First-principles data

compound & system & method & remark & result \\
\hline
clean Cu(111) & reaction HfCl4 → HfCl3* + Cl* at a full inhibitor layer of 1,3-diisopropylimidazol-2-ylidene (bound by IiPr → IiPr*; 1.3 per nm²), 1.48 nm² supercell, gas pressure 10 Pa & transition-state theory on rev-vdW-DF2//r2SCAN+rVV10 & not checked against measurements; from a constrained structure, not a true saddle; the top may be a constrained point on the way into the layer; with estimated vibrations & Arrhenius activation energy of the reaction from the adsorbed state (250 °C) 0.39 eV; log10 of the rate constant of the reaction from the adsorbed state in s⁻¹ (250 °C) 8.3; log10 of the reverse rate constant in s⁻¹ (250 °C) 6.3; log10 of the forward rate per site in s⁻¹, ignoring the reverse reaction (250 °C) -0.7 \\
bare Pt(111) & tricarbonyl(trimethylenemethane)ruthenium adsorbed on a full inhibitor layer of 3-hexyne (bound by hexyne → C6H9* + ½ H2; 3.0 per nm²), 1.67 nm² cell & transition-state theory on r2SCAN+rVV10 & not checked against measurements; with estimated vibrations & Arrhenius activation energy of molecular desorption (250 °C) 0.53 eV; log10 of the prefactor of molecular desorption in s⁻¹ (250 °C) 17.6; log10 of the rate constant of molecular desorption in s⁻¹ (150 °C) 11.2; log10 of the rate constant of molecular desorption in s⁻¹ (250 °C) 12.4 \\
amorphous Si3N4 with 4.3 NH2 and 4.3 NH per nm², carrying the product of N-H* + Ru(EtCp)(NC4H4) → N-Ru(EtCp)* + pyrrole & reaction Ru(EtCp)* + H2 → RuH(EtCp)* + H* (with that H on an atom that held the fragment), A = 1.16 nm² per cell & ωB97M-V//r2SCAN+rVV10 & not checked against measurements; its edge-sharing tetrahedra may be unusually reactive; one patch of a glass that a learned potential made; the precursor's own reaction is doubtful; the slab has a lower form & reaction energy (from the separated reactants to the adsorbed products) -0.41 eV \\
amorphous SiO2 surface bearing 4.1 OH groups per nm² & reaction C10H23Si* + H2 → C10H24Si + H* at a full inhibitor layer of (dimethylamino)dimethyl(octyl)silane (bound by SiMe2(nOct)(NMe2) + H* → SiC10H23* + C2H7N; 2.8 per nm²), A = 1.45 nm² per cell & ωB97M-V//r2SCAN+rVV10 & r2SCAN+rVV10 missed its lab check on layers' densities and losses; crowded by its periodic images; one patch of a glass that a learned potential made; the reference surface relaxed to a lower form; the slab has a lower form & activation barrier (from the adsorbed state) 2.62 eV; transition-state energy (relative to the separated reactants) 2.52 eV \\
OH-terminated a-HfO2 (6.7 groups/nm²) following O–H* + Mo[N(CH3)2]4(g) → O–Mo[N(CH3)2]3* + HN(CH3)2(g) & reaction Mo(NMe2)3* + H2 → MoH(NMe2)2* + HNMe2, A = 1.19 nm² per cell & r2SCAN+rVV10 & not checked against measurements; one patch of a glass that a learned potential made; the precursor's own reaction is doubtful & activation barrier (from the adsorbed state) 0.70 eV; transition-state energy (relative to the separated reactants) 0.58 eV; reaction energy (from the separated reactants to the adsorbed products) -0.22 eV; reaction energy (from the separated reactants to the separated products) 0.56 eV; desorption energy of the gaseous product 0.78 eV \\
(0001) face of ruthenium with atomic oxygen adsorbed in one of every four hcp hollows (2×2 periodicity) & reaction Ru(EtCp)2 → C14H17Ru* + H* (by C-H scission, with the H going to the surface's O; Ru(EtCp)2 = bis(ethylcyclopentadienyl)ruthenium) at a full inhibitor layer of aniline (bound by aniline → C6H6N* + ½ H2; 4.0 per nm²), less one molecule per cell,, 1.76 nm² supercell, gas pressure 10 Pa & transition-state theory on optB88-vdW//r2SCAN+rVV10 & not checked against measurements; an unconfirmed saddle; the product can fall back, so it assumes a further step that takes 1 s; with estimated vibrations & log10 of the net rate per site in s⁻¹, ignoring competing reactions (150 °C) -13.1; log10 of the net rate per site in s⁻¹, ignoring competing reactions (250 °C) -13.3; log10 of the net rate per site in s⁻¹, ignoring competing reactions (350 °C) -13.4 \\
bare C54-TiSi2(001) & MoO2Cl2 adsorbed on a full inhibitor layer of bis(dimethylamino)dimethylsilane (bound by SiMe2(NMe2)2 → SiC4H12N* + C2H6N*; 1.3 per nm²), 1.57 nm² cell & transition-state theory on r2SCAN+rVV10 & not checked against measurements; the slab has a lower form; with estimated vibrations & Arrhenius activation energy of molecular desorption (400 °C) 4.85 eV; log10 of the prefactor of molecular desorption in s⁻¹ (400 °C) 17.9; log10 of the rate constant of molecular desorption in s⁻¹ (250 °C) -28.9; log10 of the rate constant of molecular desorption in s⁻¹ (400 °C) -18.4; log10 of the rate constant of molecular desorption in s⁻¹ (550 °C) -11.8 \\
bare (100) face of TiN & bis(ethylcyclopentadienyl)ruthenium adsorbed on a full inhibitor layer of 1-octanethiol (bound by OctSH → C8H17S* + ½ H2; 5.6 per nm²), less one molecule per cell,, 1.78 nm² supercell, gas pressure 10 Pa & transition-state theory on optB88-vdW//r2SCAN+rVV10 & not checked against measurements; the reference layer relaxed to a lower form; with estimated vibrations & log10 of the equilibrium fractional coverage by the intact molecule, ignoring reactions (250 °C) -7.5 \\